{"compound": "SiH2CH3 adsorbate on a tetragonal WSi2(112) slab with Si termination and a pre-existing O adlayer of 12.9 atoms nm⁻²", "system": "1.24 nm² cell", "method": "rev-vdW-DF2", "remark": "the surface itself rearranges; may include a further rebuilding of the surface", "minimum Si-Si bond length between adsorbate and surface [Å]": 2.41, "carbon–hydrogen bond length in the adsorbate [Å]": 1.10, "carbon–silicon bond length in the adsorbate [Å]": 1.87, "max. Si-H bond length (adsorbate) [Å]": 1.58}
{"compound": "SiH2Cl on NbSi2(10-12) with Si termination and an F precoverage of 16.3 per nm²", "system": "1.53 nm² cell", "method": "rev-vdW-DF2", "remark": "the surface itself rearranges; the layer rearranges into a higher form than its reference, and a lower one may exist; the layer has a lower arrangement that the search missed; may include a further rebuilding of the surface", "minimum Si-Si bond length between adsorbate and surface [Å]": 2.40, "silicon–hydrogen bond length in the adsorbate [Å]": 1.49, "silicon–chlorine bond length in the adsorbate [Å]": 2.06}